First-principles data

DyPd₂Ge₂ (No. 139) by DFT-r2SCAN -> ħω_p,a 4.7 eV, ωp (E ∥ c) 7.0 eV